DFT results

[dielectric-dependent range-separated hybrid r2SCAN] Ni adatom on free-standing monolayer 2H-WS₂: most stable charge with Fermi level in mid gap = 0.00 e, highest stable charge = 1 e, lowest stable charge = 0.00 e
[rev-vdW-DF2] free-standing 1T-PtS₂ monolayer with P at the S site: most stable charge with Fermi level in mid gap = 0.00 e